DFT results

InGa3Al2N6 (space group C2) / HSE06 / average volume per atom 12 Å^3/atom
monoclinic BaTeSe₂ (space group #15) / PBEsol / average volume per atom 30 Å^3/atom
YbHO2 (space group P21/m) / mBEEF / average volume per atom 10 Å^3/atom
monoclinic Bi₂Sb₂S₃Te₃ (space group #10) / r2SCAN+D3(BJ) / average volume per atom 30 Å^3/atom
orthorhombic intermetallic RuIn₃ (space group #62) / PBEsol / average volume per atom 20 Å^3/atom
monoclinic VNbTa₂Zr₄Ge₄ (space group #12) / PET-OMAD-S (machine-learned potential) / average volume per atom 18 Å^3/atom
trigonal intermetallic Ni₂CuAl₂ (space group #156) / PBEsol / average volume per atom 13 Å^3/atom
monoclinic ScSb₅Se₃Te₆ (space group #8) / rVV10 / average volume per atom 32 Å^3/atom
tetragonal intermetallic WCo₃Al₂ (space group #123) / EAM (force field) (remark: doubtful: it relaxed to a cell whose proportions differ from the given one's by over 8%) / average volume per atom 14 Å^3/atom
orthorhombic niobium vanadium silicide (NbVSi) (space group #62) / PET-OMat-S (machine-learned potential) / average volume per atom 15 Å^3/atom
orthorhombic zinc cadmium telluride (Zn₂CdTe₃) (space group #36) / r2SCAN / average volume per atom 31 Å^3/atom
CuAgZnSnS4 (space group P21) / r2SCAN / average volume per atom 21 Å^3/atom